{"formula": "La2YAl3O9", "sg": "P4/mmm", "case": "-0.75% biaxial strain in the (001) plane", "xc": "DFT-PBEsol", "CBM effective mass [m_0]": 0.49}
{"formula": "NaLiAg2In4S8", "sg": "C2", "case": "+1.5% biaxial strain in the (001) plane", "xc": "DFT-r2SCAN", "CBM effective mass [m_0]": 0.22}
{"formula": "rhombohedral Li7NbO6", "sg": "R3", "case": "(0001) in-plane biaxial strain of -2%", "xc": "DFT-PBE", "CBM effective mass [m_0]": 2.40}
{"formula": "monoclinic TaVO5", "sg": "P21/m", "xc": "DFT-r2SCAN", "CBM effective mass [m_0]": 2.86}
{"formula": "hexagonal Bi2GaInS6", "sg": "P-6m2", "xc": "DFT-PBE", "remark": "doubtful: the gap is so narrow that the bands may be inverted", "CBM effective mass [m_0]": 0.27}
{"formula": "orthorhombic In2Ga2SeTe3", "sg": "Fmm2", "case": "(100) in-plane biaxial strain of +1.5%", "xc": "DFT-r2SCAN", "CBM effective mass [m_0]": 0.20}
{"formula": "orthorhombic ordered GeSe0.5Te0.5", "sg": "Pmn21", "xc": "r²SCAN+rVV10", "CBM effective mass [m_0]": 0.36}
{"formula": "monoclinic CsLuC2O6", "sg": "C2/c", "case": "-2% uniaxial deformation along [100]", "xc": "DFT-PBE", "CBM effective mass [m_0]": 1.01}
{"formula": "tetragonal MgPb3O4", "sg": "P4mm", "xc": "DFT (LDA)", "CBM effective mass [m_0]": 0.37}
{"formula": "rhombohedral Y2ScInN4", "sg": "R3m", "xc": "DFT-r2SCAN", "CBM effective mass [m_0]": 0.40}
{"formula": "tetragonal TaO2F", "sg": "P42/mmc", "case": "at a pressure of 6 GPa", "xc": "mBJ", "CBM effective mass [m_0]": 0.74}
{"formula": "rhombohedral ScGaO3", "sg": "R3c", "xc": "DFT-PBEsol", "CBM effective mass [m_0]": 0.48}